- Cu₂HfSe₃ (space group P2₁/m): r²SCAN+D3(BJ) mean distance from Hf to its 10 nearest neighbours 2.780 Å